DFT results

DFT-LDA predicts that the neutral Nb vacancy (next to 6 P) in NbPBr (P-6m2, No. 187) (24-atom simulation cell, -0.75% equibiaxial strain parallel to (0001)) has an average DOS within approximately ±0.4 eV of the Fermi level of 0.548 states/eV per atom.
GGA-PBEsol gives vacancy-ordered double perovskite Cs2WCl6 (Fm-3m, No. 225) (remark: doubtful) an average DOS within approximately ±0.4 eV of the Fermi level of 0.790 states/eV per atom.
DFT-LDA gives W replacing Mo (site 2 of 2) in δ-MoN (P63mc, No. 186) (1 out of 16) an average DOS within approximately ±0.4 eV of the Fermi level of 0.392 states/eV per atom.
r²SCAN gives the neutral Al vacancy in NiCuAl (Imm2, No. 44) (27 atoms/cell) an average DOS within approximately ±0.4 eV of the Fermi level of 0.412 states/eV per atom.
r²SCAN+SOC predicts that Pd replacing Pt in Ti2PtNiSi2 (Pmn21, No. 31) (1 out of 4) (remark: doubtful: the average over energy may be far from the value at the Fermi level itself, and can even change the other way) has an average DOS within approximately ±0.4 eV of the Fermi level of 0.434 states/eV per atom.
GGA-PBEsol predicts that the neutral Nb vacancy in TaNb2N3 (P-6m2, No. 187) (24 atoms/cell) has an average DOS within approximately ±0.4 eV of the Fermi level of 0.298 states/eV per atom.
r²SCAN predicts that Al replacing Sn in GaSn (I-4m2, No. 119) (1 out of 16) has an average DOS within approximately ±0.4 eV of the Fermi level of 0.509 states/eV per atom.
GGA-PBEsol gives Hf2ZrTiN4 (P-1) an average DOS within approximately ±0.4 eV of the Fermi level of 0.365 states/eV per atom.